At the PBEsol+D3(BJ) level, a sheet of Si2Te2I (space group P-1) (4 layers) shows a valence band maximum below the vacuum level of 4.51 eV.
According to PBEsol, TiPt₂Ga (space group P6₃/mmc) (remark: without LO-TO splitting) has a highest-frequency Γ mode without LO–TO splitting of 246 1/cm.
According to TM, PtSe4 (space group P21/c) has a density of electronic states g(E) within roughly 0.2 eV on either side of the Fermi level of 0.291 states/eV per atom.
At the LDA level, Sn substituting for Bi (site 1 of 4) in Bi3O5 (space group P-1) (1 in 12) shows a net magnetic moment of the simulation cell (spin only) of 0.999 μB and a maximum atom-resolved spin moment of 0.156 μB.
According to r2SCAN, a (001)-oriented surface of TiGa₂ (space group I4₁/amd) (12.1 Å film) has a work function Φ of 4.10 eV.
At the HSE06 level, a (110)-oriented surface of TbPo (space group Fm3̄m) (9.0 Å film) shows a theoretical bandgap of 0.00 eV.
At the PBEsol level, Hf₅Co₄Pd (space group P4/mmm) shows a density of electronic states g(E) within roughly 0.2 eV on either side of the Fermi level of 0.951 states/eV per atom, a spin polarization near EF of -5.93 % and a maximum atom-resolved spin moment of 0.690 μB.
At the r2SCAN level, a (101̄0)-oriented surface of Ti₆Bi₂P (space group P6̄2m) (6.3 Å film) shows a density of electronic states g(E) within roughly 0.2 eV on either side of the Fermi level of 1.153 states/eV per atom.
At the HSE06 level, the (100) surface of layered perovskite Sr2RuO4 (space group I4/mmm) (9.6 Å film) (remark: doubtful: it includes the strain energy of another functional's geometry) shows a surface energy σ of 1.13 J/m^2.
According to LDA, Bi at the Sn position (next to 3 S and 3 Se) in Sn₂GeS₂Se₄ (space group P3m1) (1 in 8) (remark: doubtful: it relaxed to a cell whose proportions differ from the given one's by over 8%) has an energy of substitution of 1.00 eV.
According to LDA, a (110) slab of PtAl (about 9 Å thick) has a density of electronic states g(E) within roughly 0.2 eV on either side of the Fermi level of 0.394 states/eV per atom.
According to r2SCAN, a neutral N interstitial in LaRuPd2Al4 (space group R-3m) (32-atom cell) has a greatest distance moved by any host atom of 0.165 Å.
According to HSE06, a (100)-oriented surface of Ti₂NiAl (space group I4/mmm) (4.1 Å film) has a work function Φ of 4.11 eV.
At the PBEsol level, Nb₂TiGe₂ (space group P4/mbm) shows a ΔEf of -0.63 eV atom⁻¹.
According to HSE06, a (010) film of Ti3V2C5 (about 8 Å thick) has a theoretical bandgap of 0.00 eV.
According to PBEsol, a (110)-oriented surface of Ga₂AsBi (space group I4̄2d) (6.4 Å film) has a surface energy σ of 0.55 J/m^2.